{"compound": "Zr4N4Cl3Br", "system": "freestanding sheet", "method": "HSE03", "remark": "doubtful", "CBM depth below vacuum [eV]": 4.42}